| compound | system | functional | remark | result |
|---|---|---|---|---|
| β-Si3N4(0001) with 6.0 NH2 and 6.0 NH per nm² | reaction N-SiHCl2* + NH2 → N-SiCl2* + NH3 (hydrogen abstraction by a radical; following N-H* + SiHCl3 → N-SiHCl2* + HCl; the grafted Si is bonded to one NH of the surface), 1.50 nm² cell | transition-state theory on HSE06-D3(BJ)//r2SCAN+rVV10 | not checked against measurements | common logarithm of the rate coefficient in s⁻¹ for reaction from the adsorbed state at T = 300 °C 10.9; common logarithm of the rate coefficient in s⁻¹ for reaction from the adsorbed state at T = 400 °C 11.0 |
| Si3N4 on polar Al0.25Ga0.75N surfaces | Si atom (bonded to 4 N at 1.64 to 1.81 Å; 1.6 Å from the defect's centre; 4.3 Å into the amorphous Si3N4 from the interface at the N face (000-1) of Al0.25Ga0.75N) at an N dangling bond (backed by two Si) (charge -1; 3.5 Å into the amorphous Si3N4 from the interface at the N face (000-1) of Al0.25Ga0.75N) in a stack | r2SCAN ΔSCF on HSE06 geometries | atoms' shifts narrowly missed their lab check; one small model of the interface; the frozen core made Si's shifts 12% too large in test molecules | Si 2p binding energy shift with respect to the same atom without the defect -1.26 eV |